{"compound": "monoclinic Ga2O3", "system": "tin–lithium defect pair (Sn_Ga–Li_Ga), charge +1, spin 1, on the Ga site with 4 O at a mean 1.84 Å and the Ga site with 6 O at a mean 2.00 Å, about Cs symmetry", "method": "DD-PBE0 on HSE06 geometries", "combined contribution of all gallium atoms to the net spin magnetisation [electrons]": -0.04, "combined contribution of all lithium atoms to the net spin magnetisation [electrons]": -0.01, "combined contribution of all oxygen atoms to the net spin magnetisation [electrons]": 2.05, "combined contribution of all tin atoms to the net spin magnetisation [electrons]": 0.00}
{"compound": "intermetallic TiAl", "space_group": "#123", "system": "L1_0 structure, equibiaxial tension in the (110) plane, stress-free along the normal", "method": "r²SCAN", "remark": "past the first instability in r2SCAN", "length of the most stretched Ti–Ti bond at 6% biaxial strain [Å]": 2.980, "length of the most stretched Ti–Ti bond at 8% biaxial strain [Å]": 3.036, "length of the most stretched Ti–Ti bond at 10% biaxial strain [Å]": 3.092, "length of the most stretched Ti–Ti bond at 12% biaxial strain [Å]": 3.148, "length of the most stretched Ti–Ti bond at 14% biaxial strain [Å]": 3.204, "length of the most stretched Ti–Ti bond at 16% biaxial strain [Å]": 3.261}
{"compound": "N-decorated Σ9 (114)[1-10] symmetric tilt grain boundary in fcc Ir", "system": "interstitial segregant, 3.19 atoms/nm² of boundary", "method": "r2SCAN + Landauer transport", "remark": "this method missed its lab check on pure metals' clean boundaries; a lower structure may exist; may not be converged", "ΔRA relative to the clean boundary [fΩ m²]": 0.063, "RA product [fΩ m²]": 0.613, "average electron reflection coefficient [%]": 55.7, "Landauer–Büttiker conductance per unit area [×10¹⁵ S/m²]": 0.9089}
{"compound": "Si2N2O", "space_group": "Cmc21", "system": "C on N's site next to C on N's site, charge +2", "method": "r²SCAN", "2-atom average of the N net atomic charge (Bader) at 3.7 Å from the defect center [e]": -2.29, "N Bader charge (one atom, 4.0 Å from the defect center) [e]": -2.30, "Si Bader charge (one atom, 4.2 Å from the defect center) [e]": 3.07, "O Bader charge (one atom, 4.3 Å from the defect center) [e]": -1.62, "Si Bader charge (one atom, 5.5 Å from the defect center) [e]": 3.11, "N Bader charge (one atom, 6.1 Å from the defect center) [e]": -2.31}
{"compound": "RhCl(CO)2 adsorbate on the RhAl(110) slab with mixed Al–Rh termination and a pre-existing adlayer of 5.9 CH3 units per nm²", "system": "A = 1.01 nm²", "method": "r2SCAN+rVV10//rev-vdW-DF2", "remark": "the same calculation in rev-vdW-DF2 missed its lab check on clean surfaces; it may split as it lands; an adsorbed state may be short-lived", "coverage-induced change in adsorption energy from the clean surface (positive if weaker) [eV]": 0.91}
{"compound": "TiSi2 (titanium silicide)", "space_group": "#180", "system": "(0001) cleavage, C40 phase, cleavage at an interlayer spacing of 2.19 Å, mixed Ti/Si termination on both faces", "method": "r²SCAN", "unrelaxed E_sep (opening δ = 0.15 Å) [J/m2]": 0.152, "unrelaxed E_sep (opening δ = 0.3 Å) [J/m2]": 0.511, "unrelaxed E_sep (opening δ = 0.45 Å) [J/m2]": 0.967, "unrelaxed E_sep (opening δ = 0.49 Å) [J/m2]": 1.095, "unrelaxed E_sep (opening δ = 0.6 Å) [J/m2]": 1.444, "unrelaxed E_sep (opening δ = 0.8 Å) [J/m2]": 2.020}
{"compound": "wurtzite AlN", "space_group": "P63mc", "system": "Zr on Al's site next to a vacancy of Al, charge +1, spin 3/2, about Cs symmetry, nucleus: Al with 4 N at 1.87 to 1.88 Å, 1.87 Å from the atom with the most spin, mean of 2 alike", "method": "HSE06", "remark": "the ground state is unsure; the isotropic part lacks core polarization", "principal ²⁷Al hyperfine coupling of smallest magnitude [MHz]": -8.83, "principal ²⁷Al hyperfine coupling of second-largest magnitude [MHz]": -9.92, "largest-magnitude principal value of the ²⁷Al hyperfine tensor [MHz]": -10.1}
{"compound": "clean (110) surface of molybdenum", "system": "band of the Ga-C stretch of CH3 bonded to Ga (one mode per cell) at the reacting site after the step GaMe3 → GaMe2* + Me*, simulation cell of 1.1 nm²", "method": "PBEsol", "remark": "such values missed their lab check in r2SCAN+rVV10; the product may have lower forms", "band position (harmonic approximation) [cm^-1]": 543}
{"compound": "Al", "space_group": "#225", "system": "bound vacancy–phosphorus pair", "method": "RPBE on rescaled r2SCAN geometries", "remark": "not checked against measurements", "base-10 logarithm of the number of vacancies per host atom needed to bind half of the phosphorus atoms at 100 °C": -31.0, "base-10 logarithm of the number of vacancies per host atom needed to bind half of the phosphorus atoms at 400 °C": -17.6, "base-10 logarithm of the number of vacancies per host atom needed to bind half of the phosphorus atoms at 800 °C": -11.4}
{"compound": "zircon-type ZrSiO4", "system": "vacancy–vacancy defect pair (Va_Si–Va_O), charge -1, spin 1/2, about C1 symmetry, nucleus: Si with 4 O at 1.62 to 1.63 Å, 5.49 Å from the atom with the most spin", "method": "r2SCAN on HSE06 geometries", "remark": "this charge is never the stable one", "local spin population from Voronoi analysis [electrons]": 0.000}
{"compound": "amorphous In-Zn mixed oxide with a molar In-to-Zn ratio of 1:3", "system": "Zn atom (with a share of the trapped electrons; neighbours O at 1.98, 2.05 and 2.10 Å; nearest metal Zn at 2.45 Å; 4.29 Å from the defect) at interstitial H (charge -1; as a hydroxyl; nearest metals Zn at 2.4 Å, Zn at 2.4 Å, Zn at 2.7 Å, Zn at 2.8 Å and Zn at 2.9 Å)", "method": "r²SCAN", "remark": "a learned potential made the glass; it may ionize in a larger cell; metals trap two of the electrons, and in HSE06 such forms are almost never as stable as charge +1; includes a lasting rearrangement of the glass", "change in s-orbital occupation in the atomic sphere relative to the same atom in the defect-free structure": 0.07}
{"compound": "the reaction Al(CH3)(Cp)* → Al(Cp)* + CH3* on Ni2Al3(10-11)", "method": "non-spin-polarized r2SCAN+rVV10//rev-vdW-DF2 in VASP", "remark": "the same calculation in rev-vdW-DF2 missed its lab check; these minima needn't be the lowest", "forward activation energy from the local minimum immediately preceding the transition state [eV]": 0.213, "reverse Ea from the product-side minimum next to the TS [eV]": 0.050}
{"compound": "glassy In2O3", "system": "reaction In-O + CH3OH → In-OCH3 + H-O of one molecule with one In-O bond, at a typical 2.05 Å bond making In–O–In angles of 102° and 130°, target In bonded to 6 O, leaving O to 3 In", "method": "r2SCAN+rVV10", "remark": "this method missed its lab check on reaction energies; a learned potential made the glass; other bonds change too; the search is unsure in glasses with a metal; the molecule falls apart with no barrier; the attacked bond doesn't fully break; includes a lasting rearrangement of the glass", "Gibbs energy of reaction ΔrG (25 °C, all partial pressures 1 bar) [eV]": 3.72, "Gibbs energy of reaction ΔrG (400 °C, all partial pressures 1 bar) [eV]": 4.49, "Gibbs energy of reaction ΔrG (900 °C, all partial pressures 1 bar) [eV]": 5.48}
{"compound": "amorphous Ga-Zn oxide (Ga:Zn = 1:5)", "system": "O atom (neighbours Ga at 1.85 Å (which has 4 O), Ga at 1.89 Å (4 O), Zn at 2.13 Å (2 O), Zn at 2.20 Å (5 O); 3.36 Å from the defect) at an O vacancy holding one H (charge -1; as H on metal; the missing O was bonded to 1 Ga and 3 Zn; nearest metals Zn at 1.6 Å, Zn at 2.2 Å, Zn at 2.2 Å, Ga at 2.3 Å and Zn at 3.3 Å)", "method": "r2SCAN ΔSCF", "remark": "not checked against measurements; a learned potential made the glass; it may ionize in a larger cell; metals trap two of the electrons, and in HSE06 such forms are almost never as stable as charge +1; without the cell's charged background, about 0.2 eV higher per unit of positive charge", "XPS chemical shift ΔEb of the O 1s level relative to its mean in the defect-free film [eV]": -0.06}
{"compound": "reaction SiH3Cl* → SiH2Cl* + H* on Si-terminated IrSi(011) (axes b < a < c) precovered with 4.4 PF3 per nm²", "system": "A = 1.57 nm²", "method": "harmonic transition-state theory on RPBE//rev-vdW-DF2", "remark": "any barrier to entering the layer is left out", "common logarithm of the reaction probability per surface collision from the gas phase at 300 °C, layer blocking not included": -13.0}
{"compound": "Q³ α-cristobalite SiO2(101) surface (4.9 SiOH nm⁻²)", "system": "band of the antisymmetric C-H stretch of CH3 bonded to N (the higher in wavenumber of 2 such; 6 modes per cell) at the reacting site after the step Ge-O-H* + Hf(NMe2)4 → Ge-O-Hf(NMe2)3* + HNMe2 (earlier: GeCl4 binds at O-H and loses Cl as HCl, then H2O replaces the grafted group's Cl with OH, releasing HCl (three times)), simulation cell of 1.6 nm²", "method": "r2SCAN+rVV10", "remark": "such values missed their lab check in r2SCAN+rVV10; the product may have lower forms", "intensity-weighted band centre (harmonic) [cm^-1]": 3063, "anharmonic wavenumber estimated from a Morse potential [cm^-1]": 2932, "harmonic wavenumber with deuterium substituted for hydrogen [cm^-1]": 2266}